Calculated properties

## diamond cubic Si [Fd-3m], Au on Si's site next to Ga on Si's site, charge +1, spin 1/2, about Cs symmetry, nucleus: Si with 4 Si at 2.36 Å, 3.78 Å from the atom with the most spin
DD-PBE0 on HSE06 geometries results
remark: the isotropic part lacks core polarization
²⁹Si isotropic hyperfine coupling constant: -8.41 MHz
²⁹Si anisotropic hyperfine parameter b (with A∥ = a + 2b): -2.95 MHz

## sinoite (disilicon dinitride oxide), (F_O–F_O) defect complex, charge -1, spin 1/2, about Cs symmetry, nucleus: Si with 3 N at 1.74 to 1.77 Å, 2.94 Å from the atom with the most spin, mean of 2 alike
PBEsol on HSE06 geometries results
remark: this charge is never the stable one; the isotropic part lacks core polarization
²⁹Si isotropic hyperfine coupling constant: -12.5 MHz
²⁹Si anisotropic hyperfine parameter b (with A∥ = a + 2b): -1.01 MHz

## 4H-carborundum, substitutional vanadium on the Si site adjacent to F in an interstitial position, 4H polytype, charge -1, spin 1/2, on the hexagonal site of Si, about Cs symmetry, nucleus: Si with 4 C at 1.89 to 1.91 Å, 3.11 Å from the atom with the most spin, mean of 2 alike
HSE06 results
remark: a mean over unlike nuclei or directions; the isotropic part lacks core polarization
²⁹Si isotropic hyperfine coupling constant: -7.19 MHz
²⁹Si anisotropic hyperfine parameter b (with A∥ = a + 2b): -0.81 MHz

## β-trisilicon tetranitride, (O_N–Si_N) defect complex, charge -1, spin 1/2, on the N site with 3 Si at a mean 1.74 Å and the N site with 3 Si at a mean 1.74 Å, about C1 symmetry, nucleus: Si with 3 Si at 2.17 to 2.19 Å, part of the defect, 2.54 Å from the atom with the most spin
r2SCAN on HSE06 geometries results
remark: the isotropic part lacks core polarization
²⁹Si isotropic hyperfine coupling constant: -129 MHz
²⁹Si anisotropic hyperfine parameter b (with A∥ = a + 2b): 9.24 MHz

## α-quartz SiO2 [P3221], Tc on Si's site, charge 0, spin 1/2, about C2 symmetry, nucleus: Si with 4 O at 1.60 to 1.62 Å, 3.16 Å from the atom with the most spin, mean of 2 alike
DD-PBE0 on HSE06 geometries results
remark: the ground state is unsure; the isotropic part lacks core polarization
²⁹Si isotropic hyperfine coupling constant: -0.21 MHz
²⁹Si anisotropic hyperfine parameter b (with A∥ = a + 2b): -0.67 MHz

## ZrSiO4 [I41/amd], Al on Si's site, charge 0, spin 1/2, about Cs symmetry, nucleus: Si with 4 O at 1.62 to 1.63 Å, 3.55 Å from the atom with the most spin, mean of 2 alike
r2SCAN on HSE06 geometries results
remark: a lower, rearranged state exists; the isotropic part lacks core polarization
²⁹Si isotropic hyperfine coupling constant: 1.64 MHz
²⁹Si anisotropic hyperfine parameter b (with A∥ = a + 2b): -0.26 MHz

## HfSiO4 [I41/amd], B on Si's site next to B on Si's site, charge -1, spin 1/2, about C1 symmetry, nucleus: Si with 4 O at 1.62 to 1.63 Å, 3.21 Å from the atom with the most spin
DD-PBE0 on HSE06 geometries results
remark: this charge is never the stable one; the isotropic part lacks core polarization
²⁹Si isotropic hyperfine coupling constant: 0.81 MHz
²⁹Si anisotropic hyperfine parameter b (with A∥ = a + 2b): -0.37 MHz

## zinc-blende Si0.5Ge0.5 [F-43m, no. 216], Re_Si, an ordered alloy, charge 0, spin 1/2, about D2d symmetry, nucleus: Si with 4 Ge at 2.40 to 2.41 Å, 3.93 Å from the atom with the most spin, mean of 8 alike
HSE06 results
remark: the isotropic part lacks core polarization
²⁹Si isotropic hyperfine coupling constant: -23.0 MHz
²⁹Si anisotropic hyperfine parameter b (with A∥ = a + 2b): -2.16 MHz